a-InGaZnO$_4$, O atom (bonded to 3 In and 1 Zn; 3.56 Å from the defect) (the lower in coupling of 2 such) at interstitial H (charge -1; as H on metal; nearest metals In at 1.7 Å, Ga at 1.9 Å, Ga at 2.9 Å, In at 3.4 Å and In at 3.5 Å) by HSE06 on r2SCAN geometries (remark: such values missed their lab check; a learned potential made the glass; usually not the lowest form at this charge) => quadrupole coupling C_Q of ¹⁷O 2.22 MHz